Calculated properties

formula, space group, system, theory, remark, result, experiment
In, I4/mmm, "(001) surface, 18.0 Å film", GGA-PBE, -, work function Φ 3.96 eV, "In (I4/mmm): work function 4.09 eV (polycrystal, photoelectric effect)"
rutile-type SiO2(110) surface, -, 9.0 Å film, DFT-LDA, -, electron affinity (EA) 4.59 eV, SiO2 (amorphous): electron affinity 0.9 eV (298 K)
LiAg3, P63/mmc, "Cu substituting for Li, 16.7% Cu", r²SCAN, doubtful, average DOS within approximately ±0.4 eV of the Fermi level 0.240 states/eV per atom, -
LaMnSi2, No. 63, "point defect Gd_La, under -1% of biaxial strain in the (010) plane, 1 in 8", GGA-PBEsol, -, average DOS within approximately ±0.4 eV of the Fermi level 0.510 states/eV per atom; DOS spin polarization near EF -21.72 %; total spin moment ms of the cell 21.84 μ_B; maximum local spin moment 6.969 μ_B, -
α-Al2S3, -, -, GGA-PBE, -, E_form -1.08 eV per atom, "formation enthalpy -172.9 kcal/mol (298 K, combustion microbomb calorimetry)"
InGaO3, R3c, "Mo substituting for In, 25% Mo", GGA-PBEsol, -, unit cell dimension a 5.255 angstrom; lattice parameter c 13.80 angstrom; mean dopant–neighbour distance over the 6 closest atoms 2.097 angstrom; change in cell volume per atom 0.027 %, -
ordered Si0.5Ge0.5, No. 44, "neutral point defect Ge_Si (site 5 of 5), 30-atom cell, Ge-rich", GGA-PBE, doubtful: it includes the strain energy of another functional's geometry, defect formation enthalpy ΔHf 0.08 eV, -
GaAlO3, No. 155, -, r²SCAN, -, VRH shear modulus G 129.2 GPa; aggregate Young's modulus Y (VRH) 329.9 GPa; single-crystal elastic constant C11 451.7 GPa; single-crystal elastic constant C12 179.4 GPa; single-crystal elastic constant C13 131.1 GPa; single-crystal elastic constant C33 433.6 GPa, -
VWSi4, C2/m, -, PET-OMAD-S (machine-learned potential), -, E_form -0.50 eV per atom, -
PtNiSi2(010) surface, No. 26, 11.7 Å film, DFT-LDA, -, work function Φ 4.86 eV, -
Rb2PdC2(11-20) surface, No. 164, 10.7 Å film, r²SCAN, -, electron affinity (EA) 0.94 eV, -
tetragonal scheelite BiVO4, I41/a, "neutral V vacancy, 24-atom cell", DFT-LDA, doubtful, calculated widest band gap in the vicinity of the Fermi level 0.550 eV, -
3R-MoSSe, No. 160, "isolated sheet, 2 layers", PBE+D3(BJ), -, cleaving energy 0.61 J m-2, -
Al2PAs, R3m, "(11-20) surface, 13.8 Å film", DFT-LDA, -, calculated direct band gap 1.188 eV, -
Cd2Sn2Hg4Te7S, No. 139, -, GGA-PBE, -, average volume per atom 29.4 Å³/atom, -
Mn2CoNi(110) surface, No. 123, 8.1 Å film, GGA-PBE, -, calculated energy band gap 0.00 eV, -
Ag2Ni3Sn2(010) surface, No. 8, 6.0 Å film, MACE-MPA-0 (machine-learned potential), -, E_surf 0.93 J m-2, -
ordered Sn0.5Si0.2Ge0.3, No. 160, -, PET-OMat-S (machine-learned potential), -, E_form 0.14 eV per atom, -
Co3S4, Fd-3m, "Al substituting for Co (4-fold site), 16.7% Al", r2SCAN+rVV10, -, average DOS within approximately ±0.4 eV of the Fermi level 0.278 states/eV per atom; DOS spin polarization near EF -75.28 %; total spin moment ms of the cell 2.001 μ_B; maximum local spin moment 1.841 μ_B, -
MnP-type NiSi, Pnma, "(001) surface, 8.3 Å film", vdW-DF-cx, doubtful: it includes the strain energy of another functional's geometry, E_surf 2.33 J m-2, -
ordered Mg0.375Zn0.625O, No. 38, "neutral point defect v_Zn (site 1 of 3), 32-atom cell", DFT-LDA, -, mean radial displacement of the defect's first coordination shell (positive outward) 0.172 angstrom; largest displacement of a host atom 0.188 angstrom, -
Na2CdCl4, Pbam, "(010) surface, 11.8 Å film", GGA-PBEsol, -, E_surf 0.23 J m-2, -
Mg5In2, C2/m, -, r²SCAN, -, average DOS within approximately ±0.4 eV of the Fermi level 0.340 states/eV per atom, -
WMoSi4, C2/m, "(100) surface, 15.6 Å film", GGA-PBEsol, -, work function Φ 4.53 eV, -